Computed values

Calculations on neutral Al_{Zr} in Sc₂ZrAl₆ [P6/mmm, hexagonal] (relative to the pure elements, supercell of 54 atoms) with LDA (remark: doubtful: it includes the strain energy of another functional's geometry) yield a defect formation energy of 1.61 eV.
With r2SCAN, we obtain for MoRu₂Al [P4/mmm, tetragonal] a volume of 13.9 Å³/atom.
Calculations on CaMgMo₂O₈ [P422, tetragonal] with LDA (remark: doubtful) yield a hole mass (harmonic mean over directions) of 1.776 m_e.
Calculations on a (001) slab of Ti₂Ge [I4/mmm, tetragonal] (21.4 Å thick layer) with r2SCAN+SOC yield a surface energy of 1.63 J/m2.
Calculations on a (100) slab of TaPd₂ [Immm, orthorhombic] (4.3 Å thick layer) with PBEsol yield a density of states within about 0.2 eV of the Fermi level of 0.959 states/eV per atom.
Calculations on Zr₆GaBi₂ [P6̄2m, hexagonal] with optPBE-vdW yield a density of states within about 0.2 eV of the Fermi level of 0.384 states/eV per atom.
With PBEsol, we obtain for a (110) slab of RuCuGa₂ [P4/mmm, tetragonal] (6.6 Å thick layer) a work function of 4.78 eV.
With r2SCAN, we obtain for neutral V_{Ti} (6-fold site) in Ba₂Ti₅O₉ [P4/mmm, tetragonal] (32-atom supercell) a density of states within about 0.4 eV of the Fermi level of 0.292 states/eV per atom.
Calculations on Sb_{Fe} in FeB [Cmcm, orthorhombic] (1/12 substitution) with LDA (remark: doubtful: it includes the strain energy of another functional's geometry) yield a substitution energy of 6.30 eV.
With PBEsol, we obtain for the (110) surface of Hg2SeTe [Pmn21] (12.0 Å film) an electron affinity of 4.54 eV.
Calculations on CaBiSbO₄ [Cm, monoclinic] with DSH yield a calculated band gap of 3.63 eV.
Calculations on Ag4Hg2Sn2S5ClSe2 [Cm] (far pair) with LDA (remark: doubtful: it includes the strain energy of another functional's geometry) yield an interaction energy of the pair (negative for attraction) of -0.655 eV.
Calculations on a two-dimensional (2D) nanosheet of Pt₂SSe₃ [P2₁/m, monoclinic] (thickness 1 layer) with HSE06+D3(BJ) yield a calculated band gap of 2.05 eV.
With MS0, we obtain for W₂PtPd₃ [Pmm2, orthorhombic] (remark: doubtful: it includes the strain energy of another functional's geometry) an energy of formation of -0.21 eV/atom.
With r2SCAN, we obtain for a (0001) slab of Ni₃AuSb₈ [R3̄, rhombohedral] (7.3 Å thick layer) a surface energy of 1.07 J/m2.
With r2SCAN50, we obtain for Li_{Hg} in HgZn₂SSe₂ [P3m1, trigonal] (1/4 substitution) a calculated gap between filled and empty levels of 0.000 eV.